Calculated properties

At the r2SCAN with HSE06 band edges level, a missing N atom in Ca3AlN3 [P21/c] (site 4e at 0.34 0.07 0.68) shows an emission width at 300 K (electron capture at charge +2) of 0.48 eV.

At the HSE level, a missing Cu atom in CaCuSb [P63/mmc] shows a transition level above valence band (0/-1) of 0.00 eV and a transition level below conduction band (0/-1) of 0.29 eV.

At the r²SCAN level, the (100) face of RuIrO4 [Cmmm] (O-terminated, with RuIrO2 beneath) shows an outer atoms move out from slab middle (O) of 0.02 Å.

According to r2SCAN with HSE06 band edges, a C-on-O substitution in RbTmO2 [R-3m] (remark: further charges may be stable; 4f levels left out) has a transition level above valence band (+4/0) of 2.15 eV, a transition level below conduction band (+4/0) of 3.00 eV, a transition level above valence band (0/-1) of 3.49 eV, a transition level below conduction band (0/-1) of 1.66 eV, a transition level above valence band (-1/-2) of 4.24 eV and a transition level below conduction band (-1/-2) of 0.92 eV.

At the r²SCAN level, one chromium and one germanium atom with their lattice sites swapped in Cr5Ge3 [I4/mcm] (charge: 0) shows an energy to exchange two nearby atoms of 1.26 eV.

According to r²SCAN, the (112) face of silver bismuth tungstate [I-4] (O-terminated, with 2 O beneath, from the bulk band edges) has an ionization energy of 6.97 eV.

According to r²SCAN, the (110) surface of orthorhombic MgGeN2 [Pna21] (ending in MgN over Mg) has a filled surface states above valence top of 1.21 eV, an empty surface states below conduction bottom of 0.74 eV and a tensile surface stress averaged over directions of 1.2 N/m.

According to r²SCAN, the (011) surface of VRh2Zn [Pmmm] (ending in 2 Rh over VZn) has a work function of 4.61 eV.